Relaxed structures from a DFT study of interstitial Mn at the perfect screw dislocation in Si (Fd-3m)

They can include metastable forms and reference structures, such as a clean host or a free molecule. Learned potentials proposed many of the starting structures, and made any amorphous part.

The defect in the dipole's cell (MnSi576, charge +2, net moment 4 μB), relaxed in r2SCAN:
577
Lattice="20.3435 -18.8596 1.9249 19.8426 18.8596 -1.9245 0 0 15.3992" pbc="T T T"
Si 28.895 9.82 -0.967
Si 26.662 9.077 -0.752
Si 24.425 5.975 -0.587
Si 13.286 6.599 -0.603
Si 13.299 8.954 -0.644
Si 22.197 9.856 -0.55
Si 24.417 13.015 -0.579
Si 17.764 5.88 -0.465
Si 19.98 6.691 -0.47
Si 19.977 9.047 -0.493
Si 15.516 9.767 -0.524
Si 15.519 12.125 -0.472
Si 22.194 12.213 -0.482
Si 17.733 12.936 -0.419
Si 17.784 3.525 -0.346
Si 17.726 15.292 -0.275
Si 19.928 16.112 -0.274
Si 39.063 0.395 0.028
Si 19.855 18.464 -0.027
Si 5.597 0.446 0.083
Si 28.734 0.541 0.23
Si 13.493 -2.812 0.336
Si 5.489 2.79 0.364
Si 34.528 3.478 0.396
Si 32.308 2.661 0.515
Si 11.311 -3.701 0.631
Si 26.527 -2.529 0.551
Si 7.721 3.509 0.615
Si 11.307 -6.019 0.708
Si 7.717 5.882 0.718
Si 30.023 6.682 0.834
Si 30.027 9.039 0.912
Si 29.138 -8.995 1.01
Si 9.056 -6.682 1.036
Si 29.132 -6.603 1.019
Si 9.945 8.989 1.021
Si 27.771 6.02 1.143
Si 9.938 6.631 1.074
Si 27.753 3.704 1.198
Si 12.176 9.748 1.24
Si 25.55 9.854 1.224
Si 31.372 -5.906 1.278
Si 25.549 12.219 1.296
Si 31.314 -3.539 1.415
Si 6.765 -2.659 1.376
Si 12.204 2.67 1.353
Si 25.519 2.931 1.422
Si 14.415 5.838 1.361
Si 16.635 6.644 1.442
Si 23.316 6.733 1.366
Si 16.635 9.001 1.412
Si 23.318 9.085 1.357
Si 18.853 9.809 1.438
Si 14.4 12.91 1.444
Si 4.549 -3.482 1.504
Si 14.424 3.481 1.489
Si 21.1 5.92 1.459
Si 18.848 12.165 1.497
Si 21.063 12.974 1.471
Si 33.557 -2.795 1.621
Si 10.28 -0.549 1.596
Si 18.904 2.746 1.608
Si 21.113 3.564 1.567
Si 21.039 15.328 1.622
Si 25.395 0.62 1.652
Si 23.282 -0.345 1.812
Si 16.762 -0.426 1.926
Si 33.471 -0.448 1.863
Si 12.401 0.348 1.873
Si 2.2 0.423 1.914
Si 18.963 0.395 1.856
Si 35.699 0.367 1.943
Si 6.676 -0.335 2.03
Si 21.133 -3.537 2.112
Si 16.808 -2.78 2.148
Si 23.291 -2.71 2.075
Si 19.162 -16.112 2.191
Si 21.373 -15.297 2.208
Si 21.355 -12.94 2.337
Si 19.076 -6.7 2.321
Si 21.287 -5.884 2.326
Si 14.602 -3.586 2.268
Si 35.659 2.713 2.275
Si 4.363 3.577 2.29
Si 16.884 -12.216 2.374
Si 23.574 -12.137 2.415
Si 16.874 -9.858 2.42
Si 23.578 -9.776 2.444
Si 19.094 -9.055 2.376
Si 14.629 -5.941 2.407
Si 14.661 -13.019 2.464
Si 25.823 -6.612 2.538
Si 10.15 -2.772 2.501
Si 31.162 3.494 2.548
Si 12.418 -9.084 2.616
Si 25.802 -8.973 2.595
Si 12.416 -6.737 2.622
Si 28.806 0.56 2.741
Si 8.814 2.868 2.662
Si 31.159 5.857 2.686
Si 8.71 0.562 2.933
Si 28.898 9.836 2.891
Si 7.937 -5.862 3.029
Si 28.07 -5.919 3.004
Si 26.572 -2.497 2.986
Si 28.916 2.865 3.032
Si 11.068 5.835 3.069
Si 26.664 6.729 3.129
Si 26.667 9.084 3.131
Si 32.532 -6.76 3.186
Si 7.945 -3.494 3.152
Si 11.064 3.472 3.19
Si 13.292 8.985 3.208
Si 24.428 5.981 3.293
Si 13.29 6.624 3.251
Si 15.514 9.778 3.325
Si 22.194 9.847 3.305
Si 24.413 13.003 3.262
Si 26.673 -0.204 3.414
Si 24.428 3.64 3.378
Si 17.757 5.873 3.385
Si 19.976 6.684 3.381
Si 19.974 9.041 3.358
Si 15.514 12.134 3.376
Si 22.191 12.204 3.369
Si 17.729 12.945 3.432
Si 34.741 -3.592 3.505
Si 30.405 -2.818 3.486
Si 3.401 -2.713 3.488
Si 15.559 2.699 3.466
Si 22.23 2.794 3.509
Si 17.774 3.516 3.504
Si 36.946 -2.778 3.583
Si 17.706 15.301 3.576
Si 19.913 16.116 3.58
Si 22.26 0.442 3.743
Si 3.243 -0.373 3.829
Si 20.075 -0.388 3.804
Si 36.88 -0.424 3.813
Si 15.595 0.357 3.809
Si 19.835 18.466 3.847
Si 28.297 -3.717 3.891
Si 24.587 -3.46 3.921
Si 13.371 -0.459 3.919
Si 5.407 0.44 3.902
Si 32.488 0.362 3.905
Si 39.086 0.393 3.851
Si 20.109 -2.742 4.043
Si 22.498 -16.088 4.108
Si 18.035 -15.336 4.146
Si 17.914 -3.564 4.094
Si 17.968 -5.919 4.241
Si 13.482 -2.802 4.192
Si 30.365 -0.55 4.163
Si 5.474 2.797 4.216
Si 18.013 -12.979 4.279
Si 24.691 -12.931 4.341
Si 20.234 -12.17 4.269
Si 20.228 -9.81 4.303
Si 22.452 -9.001 4.346
Si 15.752 -6.722 4.321
Si 22.443 -6.637 4.279
Si 34.527 3.497 4.258
Si 13.546 -12.234 4.433
Si 15.76 -9.079 4.36
Si 24.665 -5.81 4.364
Si 11.252 -3.523 4.448
Si 32.304 2.692 4.39
Si 26.915 -12.16 4.522
Si 13.542 -9.882 4.496
Si 26.928 -9.808 4.54
Si 11.266 -5.897 4.546
Si 7.659 3.681 4.505
Si 7.677 5.998 4.588
Si 30.027 6.658 4.675
Si 30.024 9.021 4.756
Si 29.188 -9.174 4.865
Si 29.215 -6.858 4.875
Si 9.052 -6.662 4.897
Si 9.941 6.612 4.947
Si 9.968 8.952 4.916
Si 27.811 5.895 5.004
Si 31.444 -6.067 5.125
Si 27.816 3.518 5.064
Si 12.186 9.743 5.13
Si 25.534 9.878 5.077
Si 31.62 -3.744 5.247
Si 6.772 -2.692 5.197
Si 12.21 2.646 5.232
Si 14.412 5.828 5.21
Si 23.311 6.728 5.233
Si 23.313 9.083 5.218
Si 25.533 12.231 5.153
Si 4.554 -3.499 5.343
Si 25.575 2.817 5.262
Si 14.429 3.466 5.343
Si 21.095 5.919 5.313
Si 16.632 6.641 5.293
Si 16.633 9.001 5.261
Si 18.852 9.811 5.287
Si 18.85 12.169 5.345
Si 14.414 12.903 5.314
Si 21.067 12.98 5.319
Si 25.651 0.476 5.437
Si 21.109 3.564 5.421
Si 33.734 -2.806 5.49
Si 8.686 0.532 5.453
Si 18.899 2.746 5.458
Si 21.043 15.337 5.468
Si 6.569 -0.369 5.736
Si 16.768 -0.43 5.732
Si 23.442 -0.352 5.653
Si 33.673 -0.443 5.736
Si 18.956 0.393 5.687
Si 2.198 0.421 5.813
Si 35.837 0.374 5.796
Si 21.311 -3.519 5.95
Si 23.545 -2.701 5.897
Si 12.291 0.321 5.866
Si 19.17 -16.116 6.034
Si 16.808 -2.78 6.001
Si 21.381 -15.307 6.053
Si 14.602 -3.591 6.12
Si 35.685 2.714 6.117
Si 4.36 3.579 6.145
Si 21.359 -12.95 6.183
Si 16.891 -12.204 6.226
Si 19.108 -9.041 6.227
Si 19.098 -6.683 6.173
Si 21.319 -5.872 6.176
Si 14.668 -13.006 6.324
Si 23.578 -12.149 6.261
Si 16.885 -9.846 6.271
Si 23.573 -9.792 6.286
Si 14.63 -5.945 6.25
Si 28.236 -3.746 6.312
Si 12.411 -9.085 6.439
Si 25.801 -9.013 6.427
Si 12.407 -6.728 6.424
Si 25.807 -6.648 6.351
Si 8.821 2.75 6.373
Si 31.146 3.488 6.427
Si 10.156 -2.882 6.494
Si 31.142 5.859 6.547
Si 28.073 -6.037 6.72
Si 30.388 -0.615 6.692
Si 28.893 9.815 6.735
Si 10.26 -0.579 6.776
Si 7.919 -5.858 6.889
Si 11.053 5.818 6.933
Si 26.658 6.722 6.932
Si 7.912 -3.493 7.032
Si 30.375 -2.951 7.05
Si 28.925 2.793 7.027
Si 11.032 3.457 7.026
Si 26.66 9.073 6.953
Si 32.546 -6.763 7.096
Si 24.444 5.92 7.128
Si 13.287 6.594 7.102
Si 13.302 8.947 7.066
Si 24.414 13.017 7.123
Si 24.458 3.557 7.22
Si 17.761 5.882 7.237
Si 19.978 6.692 7.234
Si 19.975 9.049 7.211
Si 15.517 9.766 7.182
Si 22.194 9.859 7.157
Si 15.523 12.123 7.237
Si 22.191 12.216 7.223
Si 3.416 -2.713 7.329
Si 15.573 2.708 7.323
Si 22.239 2.771 7.347
Si 17.735 12.938 7.286
Si 34.783 -3.604 7.41
Si 17.782 3.527 7.357
Si 17.728 15.292 7.442
Si 19.929 16.115 7.435
Si 36.969 -2.777 7.47
Si 26.607 -0.311 7.459
Si 20.077 -0.398 7.629
Si 32.406 0.317 7.613
Si 15.721 0.366 7.646
Si 22.284 0.417 7.553
Si 26.744 -2.627 7.706
Si 13.558 -0.45 7.735
Si 3.373 -0.369 7.688
Si 36.881 -0.425 7.712
Si 39.068 0.397 7.725
Si 19.855 18.467 7.674
Si 5.596 0.447 7.784
Si 17.962 -3.559 7.925
Si 24.6 -3.514 7.919
Si 20.187 -2.75 7.866
Si 28.749 0.553 7.897
Si 22.492 -16.084 7.968
Si 18.05 -15.328 7.991
Si 13.486 -2.809 8.04
Si 18.021 -12.974 8.126
Si 20.239 -12.17 8.114
Si 22.449 -6.653 8.129
Si 17.97 -5.915 8.087
Si 5.487 2.791 8.064
Si 34.533 3.474 8.096
Si 24.693 -12.925 8.2
Si 20.232 -9.813 8.151
Si 15.758 -9.077 8.21
Si 22.454 -9.011 8.194
Si 15.749 -6.719 8.17
Si 24.679 -5.862 8.225
Si 32.312 2.649 8.217
Si 13.533 -12.225 8.286
Si 13.529 -9.86 8.344
Si 11.306 -3.702 8.333
Si 7.718 3.511 8.317
Si 26.908 -12.131 8.42
Si 26.916 -9.781 8.415
Si 11.305 -6.02 8.41
Si 7.714 5.885 8.422
Si 30.02 6.668 8.537
Si 30.024 9.029 8.612
Si 29.17 -9.109 8.705
Si 29.192 -6.765 8.694
Si 9.054 -6.685 8.738
Si 27.769 5.997 8.845
Si 9.934 6.63 8.799
Si 9.94 8.988 8.761
Mn 28.75 -1.922 8.902
Si 27.749 3.671 8.906
Si 12.174 9.743 8.949
Si 25.549 9.852 8.924
Si 31.391 -5.945 8.975
Si 25.547 12.217 8.996
Si 31.414 -3.568 9.133
Si 6.76 -2.657 9.077
Si 12.2 2.674 9.062
Si 14.413 5.839 9.067
Si 16.633 6.646 9.144
Si 23.324 6.712 9.062
Si 16.633 9.002 9.118
Si 23.321 9.071 9.054
Si 18.851 9.812 9.141
Si 4.544 -3.48 9.206
Si 25.568 2.767 9.152
Si 14.421 3.482 9.191
Si 21.104 5.91 9.155
Si 18.846 12.168 9.202
Si 14.396 12.908 9.153
Si 21.06 12.981 9.173
Si 33.628 -2.8 9.316
Si 10.275 -0.548 9.295
Si 18.909 2.74 9.303
Si 21.121 3.552 9.262
Si 21.037 15.333 9.33
Si 25.509 0.39 9.412
Si 23.329 -0.377 9.532
Si 18.974 0.388 9.549
Si 33.488 -0.456 9.563
Si 16.768 -0.429 9.62
Si 2.2 0.425 9.615
Si 12.396 0.351 9.575
Si 35.71 0.366 9.64
Si 6.673 -0.333 9.731
Si 21.298 -3.535 9.835
Si 16.823 -2.784 9.831
Si 23.522 -2.716 9.838
Si 19.165 -16.111 9.89
Si 21.375 -15.297 9.907
Si 21.354 -12.941 10.036
Si 19.095 -6.694 10.019
Si 21.316 -5.888 10.026
Si 14.611 -3.589 9.958
Si 35.662 2.711 9.977
Si 4.365 3.583 9.991
Si 16.887 -12.216 10.073
Si 23.573 -12.14 10.113
Si 16.88 -9.856 10.118
Si 23.573 -9.781 10.141
Si 19.104 -9.052 10.075
Si 14.63 -5.943 10.105
Si 14.663 -13.022 10.164
Si 25.804 -6.621 10.227
Si 10.142 -2.771 10.199
Si 12.416 -9.09 10.315
Si 25.795 -8.979 10.292
Si 12.416 -6.741 10.32
Si 31.159 3.467 10.253
Si 8.813 2.871 10.363
Si 31.151 5.838 10.389
Si 28.066 -5.957 10.545
Si 28.791 0.488 10.526
Si 28.215 -3.628 10.56
Si 8.708 0.565 10.632
Si 28.895 9.83 10.589
Si 7.935 -5.864 10.728
Si 28.907 2.827 10.732
Si 11.062 5.845 10.788
Si 26.663 6.716 10.826
Si 26.666 9.075 10.827
Si 32.53 -6.765 10.9
Si 7.94 -3.495 10.851
Si 11.06 3.479 10.901
Si 13.287 8.989 10.918
Si 24.437 5.939 10.978
Si 13.288 6.628 10.956
Si 15.51 9.78 11.031
Si 22.194 9.85 10.994
Si 24.413 13.005 10.96
Si 30.355 -2.834 11.139
Si 24.444 3.583 11.065
Si 17.758 5.871 11.081
Si 19.976 6.682 11.074
Si 19.976 9.039 11.055
Si 15.507 12.137 11.086
Si 22.192 12.205 11.064
Si 17.722 12.947 11.137
Si 34.725 -3.596 11.239
Si 3.4 -2.709 11.192
Si 15.558 2.697 11.162
Si 22.232 2.778 11.203
Si 17.773 3.514 11.196
Si 36.934 -2.78 11.301
Si 26.73 -0.39 11.334
Si 17.696 15.303 11.288
Si 19.906 16.118 11.287
Si 22.267 0.426 11.442
Si 3.242 -0.369 11.531
Si 20.079 -0.397 11.495
Si 36.879 -0.425 11.518
Si 15.591 0.354 11.499
Si 19.833 18.468 11.55
Si 13.369 -0.463 11.614
Si 5.406 0.445 11.603
Si 32.506 0.354 11.602
Si 39.085 0.393 11.553
Si 20.128 -2.752 11.709
Si 22.499 -16.084 11.808
Si 18.036 -15.338 11.846
Si 17.925 -3.571 11.768
Si 17.971 -5.924 11.935
Si 24.642 -3.493 11.854
Si 13.476 -2.806 11.877
Si 30.397 -0.565 11.905
Si 5.475 2.803 11.917
Si 18.012 -12.981 11.979
Si 24.692 -12.922 12.043
Si 20.233 -12.174 11.969
Si 20.226 -9.816 12.004
Si 22.448 -9.012 12.05
Si 15.753 -6.727 12.017
Si 22.44 -6.653 11.985
Si 34.524 3.491 11.959
Si 13.54 -12.246 12.133
Si 15.758 -9.085 12.058
Si 24.662 -5.848 12.097
Si 11.247 -3.526 12.141
Si 32.302 2.682 12.098
Si 26.915 -12.144 12.224
Si 13.538 -9.891 12.195
Si 26.917 -9.789 12.246
Si 11.264 -5.9 12.243
Si 26.858 -2.677 12.15
Si 7.661 3.689 12.205
Si 7.675 6.008 12.287
Si 30.022 6.652 12.375
Si 30.021 9.016 12.454
Si 29.149 -9.061 12.559
Si 9.05 -6.666 12.594
Si 29.157 -6.704 12.557
Si 9.924 6.67 12.644
Si 9.932 9.034 12.615
Si 27.807 5.879 12.698
Si 31.417 -6.043 12.817
Si 27.807 3.499 12.776
Si 12.17 9.765 12.828
Si 25.535 9.877 12.771
Si 25.535 12.23 12.849
Si 6.774 -2.69 12.896
Si 12.213 2.64 12.929
Si 14.414 5.827 12.909
Si 23.307 6.733 12.903
Si 23.313 9.085 12.9
Si 31.472 -3.732 13.004
Si 4.557 -3.498 13.043
Si 25.556 2.82 12.991
Si 14.431 3.464 13.041
Si 21.093 5.919 13.003
Si 16.635 6.639 12.99
Si 16.635 8.998 12.959
Si 18.855 9.809 12.984
Si 18.852 12.167 13.042
Si 14.391 12.914 13.014
Si 21.069 12.979 13.016
Si 18.893 2.745 13.147
Si 21.102 3.564 13.107
Si 33.633 -2.809 13.19
Si 8.687 0.534 13.151
Si 25.621 0.485 13.229
Si 21.048 15.336 13.165
Si 6.57 -0.368 13.434
Si 16.758 -0.433 13.42
Si 23.409 -0.357 13.37
Si 33.666 -0.446 13.446
Si 18.942 0.393 13.37
Si 2.197 0.423 13.515
Si 35.831 0.368 13.5
Si 23.399 -2.708 13.647
Si 12.293 0.317 13.564
Si 19.169 -16.116 13.735
Si 21.211 -3.533 13.666
Si 16.791 -2.785 13.669
Si 21.381 -15.306 13.754
Si 14.59 -3.597 13.802
Si 35.68 2.709 13.819
Si 4.362 3.583 13.847
Si 21.358 -12.95 13.885
Si 16.886 -12.209 13.926
Si 19.1 -9.05 13.928
Si 19.088 -6.694 13.875
Si 14.626 -5.95 13.944
Si 21.306 -5.884 13.881
Si 14.665 -13.012 14.025
Si 23.577 -12.146 13.965
Si 16.879 -9.852 13.971
Si 23.569 -9.789 13.994
Si 12.408 -9.09 14.136
Si 25.795 -9.007 14.143
Si 12.404 -6.732 14.12
Si 25.785 -6.644 14.078
Si 8.823 2.752 14.068
Si 31.124 3.485 14.129
Si 10.159 -2.882 14.191
Si 31.138 5.855 14.245
Si 27.938 -3.467 14.329
Si 27.993 -5.842 14.394
Si 30.366 -0.58 14.412
Si 10.261 -0.579 14.474
Si 7.92 -5.858 14.586
Si 11.052 5.826 14.611
Si 26.658 6.728 14.626
Si 7.915 -3.493 14.73
Si 28.906 2.762 14.731
Si 11.033 3.463 14.713
Si 32.516 -6.742 14.796
Si 30.214 -2.874 14.778
Si 24.414 3.636 14.893
Si 3.42 -2.713 15.028
Si 15.575 2.706 15.021
Si 22.216 2.792 15.041
Si 34.722 -3.592 15.108
Si 36.928 -2.777 15.169
Si 22.235 0.438 15.246
Si 20.036 -0.389 15.321
Si 26.569 -0.265 15.266
Si 32.394 0.332 15.313
Si 15.723 0.363 15.343
Si 13.561 -0.455 15.431
Si 3.374 -0.37 15.387
Si 36.874 -0.425 15.417
Si 20.074 -2.743 15.549
Si 17.885 -3.564 15.615
Si 24.439 -3.496 15.623
Si 22.493 -16.082 15.669
Si 18.046 -15.332 15.692
Si 18.018 -12.978 15.827
Si 20.235 -12.173 15.815
Si 22.435 -6.655 15.841
Si 17.955 -5.919 15.785
Si 24.696 -12.919 15.903
Si 20.225 -9.817 15.854
Si 15.751 -9.081 15.909
Si 22.445 -9.012 15.901
Si 15.739 -6.724 15.869
Si 24.654 -5.839 15.943
Si 13.528 -12.227 15.985
Si 13.524 -9.863 16.043
Si 26.913 -12.123 16.122
Si 26.919 -9.771 16.119
